Calculated properties

GdHfF7 in P21 was studied in r²SCAN, where its magnitude of ms(Gd) with SOC equals 6.81 μB. SbAs2Se6 in C2/c was studied in r2SCAN+rVV10, where its modulus of rigidity (G) equals 18.1 GPa, its E-modulus equals 44.9 GPa, its Poisson's ratio (μ) equals 0.24, its crystallographic density Dx equals 5.43 g/cm3, its bulk modulus of elasticity equals 25.0 GPa and its elastic anisotropy index Aᵁ equals 1.3. Within r²SCAN, BGaO₄Sr in Pccn, no. 56 is found to have a mean Bader basin volume V_Bader of Sr of 17.2 Å³, a mean Bader basin volume V_Bader of Ga of 8.8 Å³, a mean Bader basin volume V_Bader of B of 1.7 Å³ and a mean Bader basin volume V_Bader of O of 17.2 Å³. Zr2SeS3 in Pmn21 was studied in r2SCAN+rVV10, where its number of 4d electrons per zirconium atom in filled states equals 2.6, its number of 4p electrons per selenium atom in filled states equals 4.5, its occupied Se 4p band center relative to the valence band maximum equals -1.96 eV, its number of 3p electrons per sulfur atom in filled states equals 4.6 and its occupied S 3p band center relative to the valence band maximum equals -2.55 eV. Cs2Mg(H2P2O7)2·2H2O in P-1 was studied in r²SCAN, where its modulus of rigidity (G) equals 12.8 GPa, its E-modulus equals 32.7 GPa, its Poisson's ratio (μ) equals 0.28, its crystallographic density Dx equals 2.89 g/cm3, its bulk modulus of elasticity equals 23.1 GPa and its elastic anisotropy index Aᵁ equals 2.3. Pd14PtSe in Amm2 was studied in r²SCAN, where its DOS at the Fermi level equals 1.32 per eV per atom. MoV₃W₄ in P4/mmm, no. 123 was studied in r²SCAN, where its calculated band-gap energy equals 0.00 eV. AgMg₃Y₃Zn₂ in P6̄2m, no. 189 was studied in r²SCAN, where its second-order elastic constant C11 equals 93.5 GPa, its second-order elastic constant C12 equals 33.7 GPa, its second-order elastic constant C13 equals 53.5 GPa, its second-order elastic constant C33 equals 71.4 GPa and its second-order elastic constant C44 equals 52.0 GPa. GdInO₆Te in P312, no. 149 was studied in r²SCAN, where its electron effective mass for density of states calculations equals 0.25 m_0, its electron effective density of states (Nc) at 300 K equals 3.2e+18 cm^-3, its CB1–CB2 separation within the CBM spin channel equals 2.96 eV, its ΔE from CBM to opposite-spin CBM equals 0.10 eV, its valence-band hole effective mass equals 6.9 m_0 and its DOS effective mass m*_DOS (holes) equals 9.0 m_0. HgRuTh in Cmcm, no. 63 was studied in r²SCAN, where its imaginary part of the dielectric constant due to interband transitions at 3 eV equals 18 and its imaginary part of the dielectric constant due to interband transitions at 5 eV equals 10. Within r²SCAN, AgAsSe2 in R-3m is found to have a mn* parallel to the (001) plane of 0.14 m_0 and an electron effective mass along c of 0.24 m_0. Rh₂RuY₃ in P4/mmm, no. 123 was studied in r²SCAN, where its plasma frequency equals 5.03 eV, its rms Fermi velocity ⟨v_F²⟩^(1/2) equals 7.12 ×10⁵ m/s, its bulk resistivity × electron mean free path equals 14.6 ×10⁻¹⁶ Ω m², its ħω_p,min equals 4.93 eV, its ωp,max equals 5.23 eV and its ρλ product along the best axis equals 14.3 ×10⁻¹⁶ Ω m². Within r²SCAN, SrPd2SnAs in P4/nmm is found to have a bulk resistivity times mean free path along the axis where the product is largest of 42.4 ×10⁻¹⁶ Ω m². Am₂CoO₄ in P1̄, no. 2 was studied in r2SCAN+U, where its bulk resistivity times mean free path along the axis where the product is largest equals 164 ×10⁻¹⁶ Ω m² and its transport spin polarisation equals -64 %. Within r2SCAN+rVV10, K₂MgTe₆U₂ in C2/m, no. 12 is found to have a DOS at the Fermi level of 0.15 per eV per atom. FeNa₂O₆Re in R3̄, no. 148 was studied in r2SCAN+U, where its Re–O nearest-neighbor distance equals 1.87 Å, its Fe–O nearest-neighbor distance equals 2.00 Å and its Na–O nearest-neighbor distance equals 2.35 Å. Within r²SCAN, B₆Hf₃Nb₂ in Cmmm, no. 65 is found to have an imaginary part of the dielectric constant due to interband transitions at 3 eV of 15 and an imaginary part of the dielectric constant due to interband transitions at 5 eV of 11. Within r2SCAN+rVV10, CsKTiSeS2 in C2/m is found to have an average volume per atom of 32.3 Å^3/atom. Within r²SCAN, BaHo₂O₅Pd in P4/mbm, no. 127 is found to have a mean Bader effective charge QB of Ba of 1.53 e, a mean Bader effective charge QB of Ho of 2.16 e, a mean Bader effective charge QB of Pd of 0.74 e and a mean Bader effective charge QB of O of -1.32 e. As₂O₇Zr in Pnnm, no. 58 was studied in HSE06, where its calculated band-gap energy equals 5.58 eV. Within r²SCAN, Ca₂Cu₂InPt₅ in P4/mbm, no. 127 is found to have a Cu quadrupolar coupling magnitude of 29.4 MHz, a maximum copper nuclear quadrupole resonance (NQR) frequency of 15.0 MHz, a zz component of the In electric-field-gradient tensor in its principal axis system of -5.86 ×10²¹ V/m², an In-site field-gradient asymmetry parameter of 0.00, an In quadrupolar coupling magnitude of 109 MHz and a maximum indium nuclear quadrupole resonance (NQR) frequency of 18.2 MHz. CaNiZn in P6₃/mmc, no. 194 was studied in r²SCAN, where its mean Bader effective charge QB of Ca equals 1.37 e, its mean Bader effective charge QB of Ni equals -0.89 e and its mean Bader effective charge QB of Zn equals -0.47 e. Within r²SCAN, Al₂CuLi₃O₆ in C2/m, no. 12 is found to have an energy above the hull (EAH) of 11 meV per atom, an E_coh of 5.13 eV/atom and a crystallographic density Dx of 3.96 g/cm3. Within r2SCAN+U+rVV10, NaCo₂(SO₃)₂(OH)·H₂O in P1̄, no. 2 is found to have a pressure coefficient of the band gap dE_g/dP of -16.6 meV/GPa, a calculated ∂Eg/∂(ln V) of 0.77 eV, a calculated volume deformation potential of the minimum direct band gap of 1.26 eV, a d ln M/d ln V of 0.02 and a bulk modulus of elasticity of 46.6 GPa. Within r²SCAN, AgBi₂In₈ in C2/m, no. 12 is found to have a second-order elastic constant C46 of 2.1 GPa. Within HSE06, Cu₂O₆Sr₃ in I4/mmm, no. 139 is found to have a calculated smallest direct gap of 1.11 eV. Rh₂SrZn₃ in Cmcm, no. 63 was studied in r²SCAN, where its plasma frequency equals 3.21 eV, its rms Fermi velocity ⟨v_F²⟩^(1/2) equals 4.53 ×10⁵ m/s, its bulk resistivity × electron mean free path equals 23.0 ×10⁻¹⁶ Ω m², its ħω_p,min equals 2.75 eV, its ωp,max equals 3.85 eV and its ρλ product along the best axis equals 17.6 ×10⁻¹⁶ Ω m². Within HSE06, CaF₉Ni₂Rb₃ in P3̄m1, no. 164 is found to have a calculated smallest direct gap of 6.51 eV. Within r2SCAN+rVV10, CsMgPuTe₃ in Cmcm, no. 63 is found to have a Mg quadrupolar coupling magnitude of 4.56 MHz and a maximum magnesium nuclear quadrupole resonance (NQR) frequency of 1.37 MHz. Within r²SCAN, TaRu3 in Pm-3m is found to have a zz component of the Ta electric-field-gradient tensor in its principal axis system of 0.00 ×10²¹ V/m², a zz component of the Ru electric-field-gradient tensor in its principal axis system of -0.16 ×10²¹ V/m², a Ru-site field-gradient asymmetry parameter of 0.00, a Ru quadrupolar coupling magnitude of 1.83 MHz and a maximum ruthenium nuclear quadrupole resonance (NQR) frequency of 0.550 MHz. Ag₂AlAu₈ in C2/m, no. 12 was studied in r²SCAN, where its CIELAB lightness L* equals 89, its CIELAB a* (+ red, − green) equals 2, its b* value equals 27 and its chroma (C*ab) equals 27. Tm2In in P63/mmc was studied in r²SCAN, where its Re(ε) at 633 nm equals -4.0 and its dielectric loss factor ε″ at 633 nm wavelength equals 16.